| formula | space group | system | experimental value | theory | result |
|---|---|---|---|---|---|
| TiReGe | P-62m, no. 189 | +1% uniaxial strain along [11-20] | - | DFT-r2SCAN | lattice constant a 6.902 Å; lattice constant c 3.264 Å; density 11.27 g/cm³; mean distance to the nearest neighbour 2.553 Å; shortest distance from Re to its first shell of neighbours 2.459 Å; longest distance from Re to its first shell of neighbours 2.582 Å |
| Sm3TbFe4O12 | P-42m, no. 111 | - | - | PBE+U | lattice constant a 5.485 Å; lattice constant c 7.800 Å |
| Ge2SbGaTe5 | P3m1, no. 156 | - | - | rev-vdW-DF2 | lattice constant a 4.194 Å; lattice constant c 16.71 Å; density 6.359 g/cm³; mean distance to the nearest neighbour 2.926 Å; shortest distance from Ge to its first shell of neighbours 2.930 Å; longest distance from Ge to its first shell of neighbours 3.000 Å |
| In3GaAs4 | R3m | - | - | DFT-r2SCAN | lattice constant a 4.244 Å; lattice constant c 41.67 Å; density 5.472 g/cm³; mean distance to the nearest neighbour 2.571 Å |
| Hf2ZrTiO8 | P-42m, no. 111 | - | - | DFT-PBE | lattice constant a 5.079 Å; lattice constant c 5.092 Å; density 7.890 g/cm³; mean distance to the nearest neighbour 2.005 Å; shortest distance from Zr to its first shell of neighbours 2.119 Å; longest distance from Zr to its first shell of neighbours 2.334 Å |
| Sr2ZrSnO6 | C2/m | +0.75% biaxial strain in the (001) plane | - | DFT-PBE | lattice constant a 10.14 Å; lattice constant b 5.875 Å; lattice constant c 5.841 Å; density 5.660 g/cm³; mean distance to the nearest neighbour 2.184 Å; shortest distance from Sn to its first shell of neighbours 2.094 Å |
| MgReSbBi | I4/mmm, no. 139 | - | - | DFT-PBEsol | lattice constant a 4.297 Å; lattice constant c 19.24 Å; density 10.12 g/cm³; mean distance to the nearest neighbour 2.908 Å; shortest distance from Re to its first shell of neighbours 2.816 Å; longest distance from Re to its first shell of neighbours 3.038 Å |
| Ir2Mn4O9 | P-3c1 | - | - | PBE+U | lattice constant a 5.264 Å; lattice constant c 14.26 Å |
| Nb2C | P-3m1 | - | a = 3.128, c = 4.974 Å (Mo2C type, pseudohexagonal), density 7.85 g/cm³ (Mo2C type, x-ray) | DFT-PBE | lattice constant a 3.132 Å; lattice constant c 4.980 Å; density 7.766 g/cm³; mean distance to the nearest neighbour 2.194 Å; shortest distance from Nb to its first shell of neighbours 2.194 Å; longest distance from Nb to its first shell of neighbours 2.194 Å |
| Rb5Fe2CrO6 | I-42d, no. 122 | - | - | PBE+U | lattice constant a 8.763 Å; lattice constant c 15.32 Å |
| CoPt2NiSi2 | R3m, no. 160 | at 12 GPa | - | DFT-r2SCAN | lattice constant a 4.021 Å; lattice constant c 17.33 Å; density 11.58 g/cm³; mean distance to the nearest neighbour 2.278 Å; shortest distance from Si to its first shell of neighbours 2.194 Å; longest distance from Si to its first shell of neighbours 2.795 Å |
| Mn2SeSO8 | Amm2, no. 38 | no spin | - | DFT-r2SCAN | lattice constant a 5.446 Å; lattice constant b 5.915 Å; density 4.450 g/cm³; mean distance to the nearest neighbour 1.637 Å |